Li<sub>3</sub>H<sub>3</sub>I<sub>2</sub>ClBr<sub>3</sub> (space group Cm, monoclinic) (biaxially strained by +1% in the (001) plane) was studied in HSE06+BSE, where its binding energy of the lowest Q = 0 exciton equals 1.494 eV, its energy of the first bright exciton equals 4.027 eV and its n at 589 nm including e–h interaction equals 1.932.
Ga<sub>2</sub>Se<sub>2</sub>Te (space group R3m, rhombohedral) was studied in r2SCAN+rVV10, where its near-Fermi-level density of states (DOS, window half-width ≈ 0.2 eV) equals 0.252 states/eV per atom.